DFT results

According to RPA@r2SCAN, Ti4ZnCoN2 (Amm2) has a formation energy of -1.01 eV/atom. At the SCAN+rVV10 level, LaBiO2Se (I4mm, No. 107) shows a formation energy of -2.23 eV/atom.